Calculated properties

An O atom (bonded to 2 Ga and 1 Zn; 3.04 Å from the defect) at an O vacancy with one H 2.6 Å away (charge -1; as H on metal; the missing O was bonded to 3 In; the metals nearest to the vacant site are In at 1.5 Å, In at 2.0 Å, In at 2.3 Å, Ga at 3.1 Å and Zn at 3.2 Å) in amorphous mixed oxide of indium, gallium and zinc in the atomic proportions 2:3:1 was studied in r²SCAN (remark: such values missed their lab check; a learned potential made the glass; metals trap two of the electrons, and in HSE06 such forms are almost never as stable as charge +1), where its quadrupole coupling C_Q of ¹⁷O equals 5.82 MHz and its field-gradient asymmetry η equals 0.08.
Within DD-PBE0 on HSE06 geometries, C on Si's site next to Mg on Si's site in 4H-SiC [P63mc] (4H polytype, charge 0, spin 1, on the hexagonal site of Si and the quasi-cubic site of Si, about C1 symmetry, nucleus: C with 3 Si at 1.82 to 1.83 Å and 1 Mg at 2.09 Å, 3.12 Å from the atom with the most spin) (remark: the ground state is unsure) is found to have an isotropic ¹³C hyperfine coupling a of 7.04 MHz, an axial ¹³C hyperfine coupling b (A∥ = a + 2b) of 8.23 MHz and a net spin on the atom (in its Voronoi cell) of 0.168 electrons.
Ni at the Σ9 (221)[1-10] symmetric tilt grain boundary in bcc Mo (substituting on the most open Mo site, one solute atom per 0.89 nm²) was studied in r²SCAN (remark: this method missed its lab check), where its segregation energy from a substitutional site in bulk Mo (negative if bound) equals -0.19 eV.
Within G0W0@ωB97X-D3(BJ)//ωB97X-D3(BJ), gaseous Zr(MeCp)2(OMe) (name: methoxobis(methylcyclopentadienyl)zirconium) (remark: not checked against measurements) is found to have a binding energy of occupied level 25 (counted from the highest, with levels of like energy grouped) of 34.7 eV and a binding energy of occupied level 26 (counted from the highest, with levels of like energy grouped) of 35.5 eV.
Within RPBE, a lone niobium adatom at a close-packed Nb(110) step (remark: the same calculation in r2SCAN+rVV10 missed its lab check on metal adatoms; the slab's magnetism may be an artefact) is found to have an adsorption energy at the step's foot, from the free atom (negative if bound) of -6.012 eV.
Within DD-r2SCAN, substitutional C on the O site in m-zirconia (on O bonded to 4 Zr at 2.21 Å on average, magnetization 1 μB per cell at charge -1 and 0 μB per cell at charge -2) (remark: one charge is never the lowest (negative U); such values missed their lab check) is found to have an emission width at 0 K (electron capture at charge -1) of 0.53 eV.
Within r2SCAN on HSE06 geometries, substitutional Na on the Zn site neighboring substitutional N on the O site in ZnO (zinc oxide) (charge +2, spin 1, about C1 symmetry, nucleus: O with 4 Zn at 1.93 to 1.98 Å, 2.99 Å from the atom with the most spin) (remark: in a test radical the isotropic part was over 25% off the all-electron value) is found to have an isotropic ¹⁷O hyperfine coupling a of -3.64 MHz and an axial ¹⁷O hyperfine coupling b (A∥ = a + 2b) of -1.62 MHz.
aqueous [Ce(H2PO4)2(H2O)6]⁺ (square antiprismatic, doublet, ligand bound by 2 phosphoryl O, protonated at phosphoryl O ×4; ligand, in any protonation state: phosphate) was studied in B3LYP-D4/C-PCM with no outer waters, where its highest harmonic wavenumber equals 3838 cm-1.
A Si atom (bonded to 1 O at 1.62 Å, 2 N at 1.70 to 1.78 Å and 1 Cl at 2.07 Å; bonded to the added Cl; 4.1 Å into the amorphous Si4O5N2 from the interface) at a Si dangling bond (backed by two N and one O) with added Cl (charge 0; 4.2 Å into the amorphous Si4O5N2 from the interface) in a stack of Si4O5N2 on (001)-oriented Si was studied in r2SCAN ΔSCF on HSE06 geometries (remark: atoms' shifts narrowly missed their lab check; one small model of the interface; the frozen core made Si's shifts 12% too large in test molecules; includes this model's interface dipole), where its core-level Si 2p binding-energy shift (relative to the mean line inside the Si without the defect) equals 3.83 eV.
Within one-shot HSE06 on r2SCAN+rVV10 orbitals and geometries, a slab model of the orthorhombic Pca21 HfO2 (100) surface (free-standing, 6 cation layers) (polar axis c, 1×2 cell, bare, doped with 1 N for O and 1 F for O per 51 Å² cell, dopants in the outermost cation layer) (remark: not checked against measurements; the k-mesh can miss a band edge) is found to have an ionisation energy (face near the dopants) of 7.77 eV, an ionisation energy (far face) of 8.25 eV, an electron affinity (face near the dopants) of 2.67 eV, an electron affinity (far face) of 3.15 eV and a calculated band gap (counting any surface states) of 5.10 eV.
An ordered monolayer of the carboxylic acid C12H25NO2 (R-COOH → RCOO* + H*, R = 11-aminoundecyl, H* on a surface anion) on clean α-Al2O3(0001) surface (surface density 3.41 molecules per nm², 2 in each cell) was studied in BEEF-vdW on rev-vdW-DF2 geometries (remark: not checked against measurements), where its reaction energy per molecule (from the uncoated surface and the gas, negative if favourable) equals -2.97 eV.
Substitutional Os on the Si site in α-quartz silica (charge +2, spin 1, about C2 symmetry, nucleus: O with 2 Si at 1.59 to 1.64 Å, 3.52 Å from the atom with the most spin, mean of 2 alike) was studied in r2SCAN on HSE06 geometries (remark: the ground state is unsure), where its quadrupole coupling eQVzz/h of ¹⁷O equals -4.96 MHz and its net spin on the atom (in its Voronoi cell) equals 0.004 electrons.
Within HSE06 (relaxed in HSE06), oxygen interstitial in a-InGaZnO4 (at a site where it rests at charge 0 as a peroxide ion, with O bonded to Ga at 1.86 Å, Ga at 2.25 Å, and O bonded to Zn at 1.92 Å) (remark: a learned potential made the glass; not checked against measurements, and a related check on crystals missed; one site in one model; includes a lasting rearrangement of the glass) is found to have an effective correlation energy U of -0.16 eV.
Substitutional Re on the Al site in AlN (aluminum nitride) (spin-polarized, total moment 5 μB at charge state -1 and 4 μB at charge state -2, not the lowest-energy structure but a metastable one at charge state -2) was studied in HISS (remark: the carrier changes its orbital on the way; from an extrapolated curve; such barriers missed their lab check, and real ones can be far lower), where its classical capture barrier from the configuration-coordinate curves (electron capture at charge -1) equals 0.00 eV.
Within DD-RSH-CAM, Ag on Si's site in ZrSiO4 [I41/amd] (remark: less sure for a partly filled d or f shell) is found to have a transition level above valence band (-2/-3) of 4.95 eV and a transition level below conduction band (-2/-3) of 3.05 eV.
Within ωB97X-D3(BJ), the entrance-channel complex of the gas-phase W(CH3)4(NH2)2 + NH3 → W(CH3)3(NH2)3 + CH4 protolysis (multiplicity = 1) is found to have a H-C distance (bond that the reaction forms) of 2.38 Å and a H-C Mayer bond order (bond that the reaction forms) of 0.00.